| Formula | Symmetry | System | Method | Result |
|---|---|---|---|---|
| VTa<sub>2</sub>C<sub>3</sub> | P-3m1 | - | HSE06 | lowest ω<sub>opt</sub>(Γ) (< 0 if imaginary) 105.4 cm^-1 |
| Al7N3Sb4 | R3 | on the lattice of Ga7N3Sb4 | r2SCAN | lowest ω<sub>opt</sub>(Γ) (< 0 if imaginary) 86.19 cm^-1 |
| Ga<sub>4</sub>In<sub>2</sub>PAs<sub>5</sub> | Pmm2 | -3.6% uniaxial strain along [001], other dimensions held | PBEsol | lowest ω<sub>opt</sub>(Γ) (< 0 if imaginary) 46.52 cm^-1 |
| Ga3AlN3Sb | Cm | +2.4% biaxial strain in the (001) plane | PBEsol | lowest ω<sub>opt</sub>(Γ) (< 0 if imaginary) 105.8 cm^-1 |
| Ga<sub>4</sub>Co<sub>3</sub>Mn | P4/mmm | - | PET-OMat-S (machine-learned potential) | lowest ω<sub>opt</sub>(Γ) (< 0 if imaginary) 79.60 cm^-1 |
| AgScTe<sub>2</sub> | P-3m1 | - | PBEsol | lowest ω<sub>opt</sub>(Γ) (< 0 if imaginary) 68.47 cm^-1 |
| Zn<sub>5</sub>HgS<sub>4</sub>Te<sub>2</sub> | R3 | - | LDA | lowest ω<sub>opt</sub>(Γ) (< 0 if imaginary) 37.56 cm^-1 |
| Cs<sub>4</sub>H<sub>4</sub>TeS<sub>3</sub> | Cm | - | r2SCAN | lowest ω<sub>opt</sub>(Γ) (< 0 if imaginary) 21.94 cm^-1; ⟨ε<sub>∞</sub>⟩ 3.451; direction-averaged n(0) 1.858 |
| stannous selenide | P3m1 | on the lattice of GeSe | r2SCAN+rVV10 | lowest ω<sub>opt</sub>(Γ) (< 0 if imaginary) 154.9 cm^-1 |
| Lu<sub>2</sub>O<sub>2</sub>Te | P-3m1 | +1% biaxial strain in the (10-10) plane, other dimensions held | r2SCAN | lowest ω<sub>opt</sub>(Γ) (< 0 if imaginary) 96.03 cm^-1 |
| Cs2PdBr3Cl | Amm2 | - | PET-MAD-S 1.6+D3(BJ) (machine-learned potential) | lowest ω<sub>opt</sub>(Γ) (< 0 if imaginary) 53.01 cm^-1 |
| ordered Cs<sub>0.2</sub>K<sub>0.8</sub>H | C2/m | -1.5% biaxial strain in the (001) plane | r2SCAN | lowest ω<sub>opt</sub>(Γ) (< 0 if imaginary) 46.14 cm^-1; ⟨ε<sub>∞</sub>⟩ 2.687; direction-averaged n(0) 1.639 |
| Rb<sub>3</sub>SO<sub>4</sub>F | P-43m | - | r2SCAN | lowest ω<sub>opt</sub>(Γ) (< 0 if imaginary) -25.27 cm^-1 |
| ZnRu<sub>2</sub>V | P4/mmm | at 16 GPa | PET-OMAD-S (machine-learned potential) | lowest ω<sub>opt</sub>(Γ) (< 0 if imaginary) 161.9 cm^-1 |
| ordered K<sub>2</sub>Se<sub>0.5</sub>Te<sub>0.5</sub> | R-3m | - | PET-OMat-S (machine-learned potential) | lowest ω<sub>opt</sub>(Γ) (< 0 if imaginary) 44.72 cm^-1; κ<sub>l</sub>,avg (300 K) 1.228 W/(m K); phonon thermal conductivity perpendicular to the c-axis at room temperature 1.249 W/(m K); lattice thermal conductivity κ<sub>L</sub> along c at room temperature 1.185 W/(m K); κ<sub>l</sub>,avg (300 K, no isotope scattering) 1.235 W/(m K) |
| GaY | Cmcm | - | SevenNet-l3i5 (machine-learned potential) | lowest ω<sub>opt</sub>(Γ) (< 0 if imaginary) 82.81 cm^-1 |